DFT results

gas-phase dissociative ionization e⁻ + MoMe → Mo + CH3⁺ + 2 e⁻; PBE0-D3(BJ)//ωB97X-D3(BJ) (remark: not checked against measurements); thermochemical threshold energy at 0 K 12.04 eV
gas-phase dissociative electron attachment e⁻ + AlMe2(SiMe3) → AlMe2 + SiMe3⁻; r²SCAN-D4//ωB97X-D3(BJ) (remark: not checked against measurements); thermochemical threshold energy at 0 K 2.01 eV